| crystal | space group | theory | remark | result |
|---|---|---|---|---|
| triclinic C₁₃H₁₀BrNO | P1̄, no. 2 | HSE06 hybrid DFT | - | calculated band gap 3.99 eV |
| monoclinic Tl₃Se₂F | C2/c, no. 15 | r²SCAN+rVV10 | - | volume 25.5 Å³/atom |
| orthorhombic Sr₄Pt₃Si | Pmm2, no. 25 | r2SCAN meta-GGA | - | mean Bader charge (Sr) 1.35 e; mean Bader charge (Pt) -1.65 e; mean Bader charge (Si) -0.43 e |
| LaAuO | R-3m | r2SCAN meta-GGA | - | electron density of states mass 2.3 m_e; effective density of conduction states at 300 K 8.6e+19 per cm³; distance to the next conduction band 1.10 eV; hole mass 1.1 m_e; hole density of states mass 5.9 m_e; effective density of valence states at 300 K 3.6e+20 per cm³ |
| orthorhombic NbO(PO4) | Pnma | r2SCAN meta-GGA | - | elastic constant (C11) 264 GPa; elastic constant (C12) 99.0 GPa; elastic constant (C13) 121 GPa; elastic constant (C22) 228 GPa; elastic constant (C23) 109 GPa; elastic constant (C33) 210 GPa |
| rhombohedral RbNa₂BiCl₆ | R3, no. 146 | r²SCAN shifted to the HSE06 gap + SOC | - | onset of direct absorption at 1 per μm 3.98 eV; calculated onset above band gap 0.00 eV; onset of direct absorption at 10 per μm 3.98 eV; direct absorption at 589 nm 0.00 per μm; efficiency of an ideal solar cell 0.5 μm thick by direct absorption 0.0 % |
| hexagonal NiCu | P6̄m2, no. 187 | r2SCAN meta-GGA | metallic, and in good metals electrons carry most of the heat | electronic thermal conductivity by Wiedemann Franz at 300 K 170 W/(m K); bulk over shear modulus 2.62; longitudinal sound speed 5.58 km/s; transverse sound speed 2.81 km/s; mean sound speed 3.15 km/s; Debye temperature 423 K; minimum lattice thermal conductivity 1.3 W/(m K) |
| monoclinic RhIrGe₂ | P2₁/m, no. 11 | r2SCAN meta-GGA | - | plasma frequency 4.61 eV; rms Fermi velocity 5.15 ×10⁵ m/s; resistivity times mean free path 12.6 ×10⁻¹⁶ Ω m²; lowest plasma frequency 2.89 eV; highest plasma frequency 6.26 eV; resistivity times mean free path along best axis 7.52 ×10⁻¹⁶ Ω m² |